HfO2(-111) (monoclinic, fluorinated surface, 18.3 F/nm²), top Hf atom (originally bonded to 6 F; already out on the surface, 6.3 Å from its lattice site) carrying 1 en (en = ethylenediamine), rebuilt surface, 1.31 nm² simulation cell
functional: r2SCAN+rVV10
remark: includes a rearrangement of the surface; the surface has many rebuilt forms, and lower ones may exist; the surface is metastable, as it has a lower form
Bader charge on Hf: 2.81 e
sum of the Bader charges of the ligands: 0.28 e
distance the Hf atom is displaced outwards: -0.12 Å
shortest surface bond of the Hf atom: 2.13 Å
number of bonds still linking the Hf atom to the surface: 3